compound  symmetry  case  theory  remark  result
Cd2ZnSe2Te  Imm2  -  SevenNet-0 (machine-learned potential)  -  Debye characteristic temperature from elastic data 169.8 K
SnSe2  -  sheet, two layers, parallel, Se over Sn  LDA  -  electron affinity 5.8 eV
InGaSSe  -  sheet, 180°-twisted bilayer, Se-on-Ga stacking  PBE+D3(BJ)  -  interlayer binding energy of the bilayer 0.286 J/m²
MoRu2Co  P-6m2  -  revPBE  -  near-Fermi-level density of states (DOS, window half-width ≈ 0.4 eV) 1.163 states/eV per atom; spin polarization near E_F -8.63 %; maximum local spin moment 1.589 μB
SrSe2  I4/mmm  -  r²SCAN  -  mass density 4.412 g cm⁻³; mean nearest-neighbor separation 2.685 Å; lattice parameter a 4.189 Å; c-axis length 10.54 Å; mean nearest-neighbour distance of Se 2.427 Å
Ni2PAs  P-6m2  -  GGA-PBEsol  -  E_f -0.4 eV/atom
V2TaNbO8  P-4m2  1 + 1 superlattice  r²SCAN  -  net spin moment 0.3 μB/atom
Y2Ag2MgSn  P3m1  1 + 1 superlattice  GGA-PBE  -  E_f -0.4 eV/atom
Li2BiSbS4  P4/mmm  1 + 1 superlattice  MACE-MPA-0 (machine-learned potential)  -  cell volume per atom 21 A^3/atom
CsSnClI2  P4/mmm  -  GGA-PBEsol  doubtful: it includes the strain energy of another functional's geometry  E_f -1.2 eV/atom
WAs  P6_3mc  -  GGA-PBE  -  E_f 0.4 eV/atom
LaYSc2O6  P-6m2  2/2 superlattice  PW91  -  hole eff. mass (directional harmonic avg.) 2.034 m0
Hf2CoP  P2_1/m  -  GGA-PBE  -  near-Fermi-level density of states (DOS, window half-width ≈ 0.4 eV) 0.744 states/eV per atom
ordered InSe0.5S0.5  -  sheet  LDA  doubtful  valence band maximum below the vacuum level 6.5 eV
TcNi  P4/mmm  1/1 superlattice  WC  -  (ρλ)_c 4.958 10⁻¹⁶ Ω m²
KNaTaNbO6  R3  2/2 superlattice  HSE06@PBE  -  computed E_gap 4.1 eV
Sr2ZrTiO6  P4/mmm  1/1 superlattice  PBEsol+U  doubtful  effective mass of electrons 0.72 m0
TiVCo4Sn2  P4/mmm  1/1 superlattice  PET-OMat-S (machine-learned potential)  -  E_f -0.2 eV/atom
NbSe2  -  sheet, two monolayers stacked with a 180° twist, selenium over hollow sites  r²SCAN  -  E_vac − E_F 5.7 eV
MoB4  Immm  -  r²SCAN  -  near-Fermi-level density of states (DOS, window half-width ≈ 0.4 eV) 0.096 states/eV per atom
MoWSi4  Pmmn  2 + 2 superlattice  GGA-PBEsol  -  E_f -0.5 eV/atom
MnPtTeSe  Pma2  2/2 superlattice  GGA-PBE  -  net spin moment 0.9 μB/atom
ZrTiN  Pmn2_1  -  GGA-PBE  -  cell volume per atom 14 A^3/atom
Si3H  -  sheet, double layer, interlayer rotation 180°, H–H eclipsed across the interface  PBE0@PBE  -  computed minimum direct band gap 2.791 eV